DFT results

* product complex of the gas-phase protolysis TaCp(CO)4 + PH3 → Ta(PH2)(CO)4 + CpH, S = 0: ωB97X-D3(BJ) ΔS(298 K, 1 bar) relative to separated reactants -158.9 J/(mol K), length of the additional C-P bond between the two reactants 2.84 angstrom, C-P Mayer bond order (extra bond between the reactants) 0.14, overall charge on the first reactant's atoms by Hirshfeld (stockholder) partitioning 0.12 e
* entrance-channel complex of the gas-phase WO(NH2)3Cl + NH3 → WO(NH2)4 + HCl protolysis, S = 0: ωB97X-D3(BJ) ΔS(298 K, 1 bar) relative to separated reactants -135.3 J/(mol K), overall charge on the first reactant's atoms by Hirshfeld (stockholder) partitioning -0.24 e
* pre-reactive complex for the silylation reaction NiCl2 + SiHCl3 → Ni(SiCl3)Cl + HCl in the gas phase, spin triplet: ωB97X-D3(BJ) ΔS(298 K, 1 bar) relative to separated reactants -126.5 J/(mol K), length of the additional Ni-Cl bond between the two reactants 2.42 angstrom, Ni-Cl Mayer bond order (extra bond between the reactants) 0.38, overall charge on the first reactant's atoms by Hirshfeld (stockholder) partitioning -0.18 e, net unpaired spin population on the atoms from the first reactant 1.94
* reactant complex of the gas-phase oxidative addition Cu(hfac) + CH3OH → CuH(CH3O)(hfac), singlet; hfac: hexafluoroacetylacetonate: ωB97X-D3(BJ) ΔS(298 K, 1 bar) relative to separated reactants -142.8 J/(mol K), overall charge on the first reactant's atoms by Hirshfeld (stockholder) partitioning -0.18 e
* reactant complex of the gas-phase oxidative addition Rh(C2H4)(acac) + CH4 → RhH(C2H4)(acac)(CH3), singlet; acac: acetylacetonate: ωB97X-D3(BJ) ΔS(298 K, 1 bar) relative to separated reactants -130.6 J/(mol K), overall charge on the first reactant's atoms by Hirshfeld (stockholder) partitioning -0.06 e
* reactant-complex minimum on the gas-phase potential energy surface for the oxidative addition RuCl4 + H2O → RuH(OH)Cl4, S = 0: ωB97X-D3(BJ) (remark: a ground state's spin is unsure) ΔS(298 K, 1 bar) relative to separated reactants -134.4 J/(mol K)
* product complex of the gas-phase protolysis Ni(Me-amd)2 + HI → Ni(Me-amd)I + HMe-amd, singlet; HMe-amd: N,N'-dimethylacetamidine, Me-amd: N,N'-dimethylacetamidinate: ωB97X-D3(BJ) ΔS(298 K, 1 bar) relative to separated reactants -147.7 J/(mol K), overall charge on the first reactant's atoms by Hirshfeld (stockholder) partitioning 0.21 e
* product complex of the gas-phase abstraction Co(acac)2 + OH → Co(CH3C(O)CHC(CH2)O)(acac) + H2O, quintet; acac: acetylacetonate: ωB97X-D3(BJ) ΔS(298 K, 1 bar) relative to separated reactants -121.8 J/(mol K), length of the additional Co-O bond between the two reactants 2.44 angstrom, Co-O Mayer bond order (extra bond between the reactants) 0.20, overall charge on the first reactant's atoms by Hirshfeld (stockholder) partitioning 0.10 e, net unpaired spin population on the atoms from the first reactant 3.98
* entrance-channel complex of the gas-phase CoCl2 + H2O2 → Co(OOH)Cl + HCl protolysis, on the quartet potential energy surface: ωB97X-D3(BJ) ΔS(298 K, 1 bar) relative to separated reactants -127.4 J/(mol K), overall charge on the first reactant's atoms by Hirshfeld (stockholder) partitioning -0.15 e, net unpaired spin population on the atoms from the first reactant 2.94
* pre-reactive complex for gas-phase ligand exchange between CuI and TiCl4 to form CuCl and TiCl3I, S = 0: ωB97X-D3(BJ) ΔS(298 K, 1 bar) relative to separated reactants -136.0 J/(mol K), length of the additional Cu-Ti bond between the two reactants 2.76 angstrom, Cu-Ti Mayer bond order (extra bond between the reactants) 0.19, overall charge on the first reactant's atoms by Hirshfeld (stockholder) partitioning -0.09 e
* reactant complex of the gas-phase insertion SiH(N(CH3)2)3 + GeH2 → CH3N(CH3)Si(GeH3)(N(CH3)2)N(CH3)CH3, S = 0: ωB97X-D3(BJ) ΔS(298 K, 1 bar) relative to separated reactants -177.8 J/(mol K), length of the additional N-Ge bond between the two reactants 2.15 angstrom, N-Ge Mayer bond order (extra bond between the reactants) 0.47, overall charge on the first reactant's atoms by Hirshfeld (stockholder) partitioning 0.25 e
* the reactant complex of the gas-phase oxidative addition RhH(CO)3 + CH3CH2I → RhH(C2H5)I(CO)3, singlet: ωB97X-D3(BJ) ΔS(298 K, 1 bar) relative to separated reactants -158.4 J/(mol K), overall charge on the first reactant's atoms by Hirshfeld (stockholder) partitioning -0.16 e
* intermediate of the gas-phase ligand exchange Zr(N(CH3)2)4 + SiH2Cl2 → Zr(N(CH3)2)3Cl + SiH2ClN(CH3)2, S = 0, new bonds formed and old bonds not yet broken: ωB97X-D3(BJ) ΔS(298 K, 1 bar) relative to separated reactants -201.6 J/(mol K), overall charge on the first reactant's atoms by Hirshfeld (stockholder) partitioning 0.19 e
* ligand-transfer intermediate in the gas-phase reaction WH(O)2Cl + BH3 → WH2(O)2 + BH2Cl, S = 0, new bonds formed and old bonds not yet broken: ωB97X-D3(BJ) ΔS(298 K, 1 bar) relative to separated reactants -154.3 J/(mol K), length of the additional W-B bond between the two reactants 2.38 angstrom, W-B Mayer bond order (extra bond between the reactants) 0.29, length of the additional W-H bond between the two reactants 2.19 angstrom, W-H Mayer bond order (extra bond between the reactants) 0.17, overall charge on the first reactant's atoms by Hirshfeld (stockholder) partitioning 0.07 e
* the product complex of the gas-phase silylation Ta(CH3O)5 + Si2H6 → Ta(CH3O)4(SiH3) + SiH3OCH3, singlet: ωB97X-D3(BJ) ΔS(298 K, 1 bar) relative to separated reactants -187.9 J/(mol K), length of the additional O-Si bond between the two reactants 1.96 angstrom, O-Si Mayer bond order (extra bond between the reactants) 0.50, overall charge on the first reactant's atoms by Hirshfeld (stockholder) partitioning 0.26 e
* the reactant complex of the gas-phase oxidative addition Ru(Me-amd)2(CO) + SiH2Cl2 → RuH(Me-amd)2(SiHCl2)(CO), singlet; Me-amd: N,N'-dimethylacetamidinate: ωB97X-D3(BJ) ΔS(298 K, 1 bar) relative to separated reactants -210.4 J/(mol K), length of the additional Ru-Cl bond between the two reactants 2.50 angstrom, Ru-Cl Mayer bond order (extra bond between the reactants) 0.39, length of the additional N-Si bond between the two reactants 2.01 angstrom, N-Si Mayer bond order (extra bond between the reactants) 0.55, overall charge on the first reactant's atoms by Hirshfeld (stockholder) partitioning 0.21 e
* complex of Sb(N(CH3)2)2(NH2NH) with HN(CH3)2 formed in the gas-phase protolysis of Sb(N(CH3)2)3 by N2H4, S = 0: ωB97X-D3(BJ) ΔS(298 K, 1 bar) relative to separated reactants -144.2 J/(mol K), overall charge on the first reactant's atoms by Hirshfeld (stockholder) partitioning 0.06 e
* gas-phase complex formed between MoO2Br2 and HCOOH prior to the addition step that gives MoO(HCOO)(OH)Br2, S = 0: ωB97X-D3(BJ) ΔS(298 K, 1 bar) relative to separated reactants -165.7 J/(mol K), overall charge on the first reactant's atoms by Hirshfeld (stockholder) partitioning -0.09 e
* entrance-channel complex of the gas-phase CoCl2 + HCOOH → Co(HCOO)Cl + HCl protolysis, on the quartet potential energy surface: ωB97X-D3(BJ) ΔS(298 K, 1 bar) relative to separated reactants -135.1 J/(mol K), overall charge on the first reactant's atoms by Hirshfeld (stockholder) partitioning -0.15 e, net unpaired spin population on the atoms from the first reactant 2.94
* reactant-side complex along the gas-phase abstraction path from WO2Cl2 + GeH3 to WO2Cl + GeH3Cl, in the doublet electronic state: ωB97X-D3(BJ) ΔS(298 K, 1 bar) relative to separated reactants -143.8 J/(mol K), length of the additional W-Ge bond between the two reactants 2.80 angstrom, W-Ge Mayer bond order (extra bond between the reactants) 0.45, overall charge on the first reactant's atoms by Hirshfeld (stockholder) partitioning -0.20 e, net unpaired spin population on the atoms from the first reactant 0.54
* gas-phase reactant complex (RC) in which (CH3)2NNH2 meets Pt(acac)2 ahead of protolytic exchange to Pt(CH3N(CH3)NH)(acac) + Hacac, singlet; Hacac: acetylacetone (enol), acac: acetylacetonate: ωB97X-D3(BJ) ΔS(298 K, 1 bar) relative to separated reactants -147.5 J/(mol K), overall charge on the first reactant's atoms by Hirshfeld (stockholder) partitioning 0.05 e
* entrance-channel complex of the gas-phase Hf(CH3O)Cl3 + CH3OH → Hf(CH3O)2Cl2 + HCl protolysis, S = 0: ωB97X-D3(BJ) ΔS(298 K, 1 bar) relative to separated reactants -151.4 J/(mol K), overall charge on the first reactant's atoms by Hirshfeld (stockholder) partitioning -0.22 e
* intermediate of the gas-phase ligand exchange PtH(CH3)2Cp + AlH3 → PtH2(CH3)Cp + AlH2(CH3), S = 0, new bonds formed and old bonds not yet broken: ωB97X-D3(BJ) ΔS(298 K, 1 bar) relative to separated reactants -156.5 J/(mol K), length of the additional Pt-Al bond between the two reactants 2.50 angstrom, Pt-Al Mayer bond order (extra bond between the reactants) 0.45, length of the additional H-Al bond between the two reactants 1.98 angstrom, H-Al Mayer bond order (extra bond between the reactants) 0.15, overall charge on the first reactant's atoms by Hirshfeld (stockholder) partitioning 0.10 e
* reactant complex of the gas-phase reaction MoH2Cp2 + Si(OCH3)(OSiH3)3 → MoH2(CH3O)Cp + Si(OSiH3)3(cyclo[CHCHCHCHCH]), singlet; second reactant: a molecular model of a methoxy group; surface modeled: silica: ωB97X-D3(BJ) ΔS(298 K, 1 bar) relative to separated reactants -191.6 J/(mol K), overall charge on the first reactant's atoms by Hirshfeld (stockholder) partitioning 0.06 e